single gas-phase pair of neutral Sb and Te atoms, stationary Te atom bombarded by Sb at the stated lab energy, classical treatment, repulsive wall only, lowest state found; scalar-relativistic r²SCAN (remark: not checked against measurements); nuclear stopping cross section (at 195 eV): 567 eV Å²; nuclear stopping cross section (at 586 eV): 1090 eV Å²; nuclear stopping cross section (at 1954 eV): 2070 eV Å²; nuclear stopping cross section (at 5863 eV): 3320 eV Å²
single gas-phase pair of neutral As and Y atoms, stationary Y atom bombarded by As at the stated lab energy, classical treatment, repulsive wall only, lowest state found; scalar-relativistic r²SCAN (remark: not checked against measurements); nuclear stopping cross section (at 184 eV): 417 eV Å²; nuclear stopping cross section (at 553 eV): 760 eV Å²; nuclear stopping cross section (at 1843 eV): 1340 eV Å²; nuclear stopping cross section (at 5528 eV): 2140 eV Å²